{"compound": "amorphous HfO2 with 6.7 OH groups/nm²", "system": "Cl atom (in Cl5W; bonded to W, and to Hf of the surface) of reacted WCl6 (split into Cl5W (on Hf and O) and Cl (on Hf)), surface coverage 0.84 nm⁻²", "method": "r²SCAN on r²SCAN+rVV10 geometries", "remark": "one small patch, and a learned potential made the glass; other products may be lower", "ground-state q_Bader(Cl) [e]": -0.61, "net Bader charge of the core-ionized chlorine atom, core-hole charge included [e]": 0.03, "change in adsorbate Bader electron population from the ground state to the core-hole state (overestimates electron transfer)": 0.13}
{"compound": "bare Si(111), with adatoms and rest atoms (2×2)", "system": "Cl atom (bonded to Si of the surface) of reacted SiMe3Cl (split into C3H9Si (on Si) and Cl (on Si)), coverage 0.65 per nm²", "method": "r²SCAN on r²SCAN+rVV10 geometries", "remark": "the real surface's full reconstruction is left out; other products may be lower", "ground-state q_Bader(Cl) [e]": -0.76, "net Bader charge of the core-ionized chlorine atom, core-hole charge included [e]": -0.04, "change in adsorbate Bader electron population from the ground state to the core-hole state (overestimates electron transfer)": 0.25}
{"compound": "ZrO2(-111) (monoclinic, clean surface)", "system": "Cl atom (in ClOS; bonded to S, and to Zr of the surface) of reacted SOCl2 (split into ClOS (on O and Zr) and Cl (on Zr)), surface coverage 0.75 nm⁻²", "method": "r²SCAN on r²SCAN+rVV10 geometries", "remark": "other products may be lower", "ground-state q_Bader(Cl) [e]": -0.46, "net Bader charge of the core-ionized chlorine atom, core-hole charge included [e]": 0.09, "change in adsorbate Bader electron population from the ground state to the core-hole state (overestimates electron transfer)": 0.27}
{"compound": "(101) facet of SiO2 in the α-cristobalite phase capped with 4.9 Cl per nm²", "system": "surface Cl atom (bonded to O of the adsorbate; 0.6 Å above the adsorbate-free surface's top heavy atom) beside reacted O3 (turned into ClO3 (with Cl from the slab, on Si)), surface coverage 0.61 nm⁻²", "method": "r²SCAN on r²SCAN+rVV10 geometries", "remark": "other products may be lower", "ground-state q_Bader(Cl) [e]": 0.08}
{"compound": "clean α-Al2O3(0001) slab", "system": "Cl atom (bonded to Al of the surface) of reacted SiMe2Cl2 (split into C2H6ClSi (on O) and Cl (on Al)), surface coverage 0.73 nm⁻²", "method": "r²SCAN on r²SCAN+rVV10 geometries", "remark": "other products may be lower", "ground-state q_Bader(Cl) [e]": -0.84, "net Bader charge of the core-ionized chlorine atom, core-hole charge included [e]": 0.02, "change in adsorbate Bader electron population from the ground state to the core-hole state (overestimates electron transfer)": 0.13}
{"compound": "clean TiN(100)", "system": "Cl atom (bonded to Mo) of intact adsorbed MoOCl4, surface coverage 0.86 nm⁻²", "method": "r²SCAN on r²SCAN+rVV10 geometries", "remark": "partly dissociated, with a bond stretched by over 18%; may be in another magnetic state", "ground-state q_Bader(Cl) [e]": -0.53}